Calculated properties

Y₂AlInN₄ (Cmmm, #65) by HLE17 (remark: doubtful) => directionally averaged hole effective mass (harmonic mean) 0.318 mₑ
Cs2YScSe4 (P-3m1), +3.6% biaxial strain in the (11-20) plane by hybrid DFT (HSE06) => εzz (z normal to the (112̄0) plane) -1.943 %
Sr₄Hf₄O₁₁ (Amm2, #38) by TPSS => calculated VBM–CBM gap 0.70 eV
NaLaHf₂O₆ (P4/mmm, #123) by MACE-MPA-0 (machine-learned potential) (remark: without LO-TO splitting) => highest phonon wavenumber at q = 0 (without LO–TO splitting) 789 cm-1
Cs2TeO2F4 (I4/mmm) by DFT (PBEsol) (remark: without LO-TO splitting) => highest phonon wavenumber at q = 0 (without LO–TO splitting) 822 cm-1
Sb3Te3O (P63/m) by DFT (PBEsol) => formation energy per atom -0.30 eV/atom
Ta₄Cr₂C₃ (P3m1, #156) by DFT (r2SCAN) (remark: doubtful: the average over energy may be far from the value at the Fermi level itself, and can even change the other way) => average DOS within approximately ±0.2 eV of the Fermi level 0.383 states/eV per atom
C₂₄H₂₈N₂O₄ (C2/c, #15) by HSE06+D3(BJ) (remark: doubtful) => directionally averaged hole effective mass (harmonic mean) 4.397 mₑ
Nb2Cr3Mo4 (P-3m1) by MACE-MPA-0 (machine-learned potential) => stiffness matrix element C44 126.4 GPa, isotropic Poisson ratio (VRH) 0.356, longitudinal sound velocity vl (polycrystalline) 6.679 km s⁻¹, vt (polycrystal) 3.156 km s⁻¹, Debye temperature (elastic) 428.7 K
BeCN2 (I-42d) by PBE0-1/3 => volume 9.4 A^3/atom
NbPtCu₄ (F4̄3m, #216) by BLYP => average DOS within approximately ±0.2 eV of the Fermi level 0.591 states/eV per atom
LaPt₄NiGa₂ (R3̄m, #166) by vdW-DF2 => average DOS within approximately ±0.2 eV of the Fermi level 0.718 states/eV per atom